{"formula": "WSnS2Se2", "sg": "R3m", "xc": "r2SCAN+D3(BJ)", "V/N [A^3/atom]": 21.6}
{"formula": "Rh4Zn3Sb", "sg": "I4/mmm", "xc": "GGA-PBEsol", "bulk modulus K [GPa]": 199}
{"formula": "full-Heusler MnCo2Al", "xc": "GGA-PBEsol", "remark": "doubtful: the average over energy may be far from the value at the Fermi level itself, and can even change the other way", "D(E) averaged from about 0.4 eV below to about 0.4 eV above E_F [states/eV per atom]": 0.731}
{"formula": "WV2C", "sg": "Cmcm", "xc": "PET-OMat-S (machine-learned potential)", "min. optical phonon freq. at Γ (imag. as negative) [cm^-1]": 110.1}